r2SCAN run on NiAsSe (Pca2_1, #29) finished: main component V_zz of the EFG tensor at Ni = -1.51 ×10²¹ V/m², Ni-site field-gradient asymmetry parameter = 0.28, magnitude of e²qQ/h at the Ni site = 5.91 MHz, highest pure quadrupole resonance frequency of nickel = 2.99 MHz, main component V_zz of the EFG tensor at As = 18.4 ×10²¹ V/m², As-site field-gradient asymmetry parameter = 0.09
r2SCAN run on Zr5Ge2 (C2/c, #15) finished: g(E_F) = 0.74 per eV per atom
r2SCAN run on Ti4NbCo (C2/m, #12) finished: mean Ti Bader volume = 13.1 Å^3, mean Nb Bader volume = 22.9 Å^3, mean Co Bader volume = 20.7 Å^3
r2SCAN run on YSc5Ru4 (P4/mmm) finished: d_NN(Sc–Ru) = 2.69 Å, closest Y–Y contact distance = 3.23 Å